{"formula": "B6 Ba1 C15 N3", "sg": "R32", "xc": "DFT (r2SCAN)", "ΔH_f [eV per atom]": -0.36}
{"formula": "Ge6 Mn6 Nb1", "sg": "P6/mmm", "xc": "DFT (r2SCAN)", "remark": "the magnetic order is undecided", "maximum local magnetic moment [μ_B]": 2.42, "μ_0M_s [T]": 0.00, "magnitude of the spin polarisation P at the Fermi energy [%]": 0.00, "lowest energy among non-FM spin configurations, referenced to FM [meV per magnetic atom]": -1.9}
{"formula": "Au1 Ta3", "sg": "R-3m", "case": "(13-41) face", "xc": "DFT (r2SCAN)", "WF [eV]": 4.25}
{"formula": "In4As3Se", "sg": "I-42m", "xc": "r2SCAN+rVV10", "net magnetization [μB/atom]": 0.00}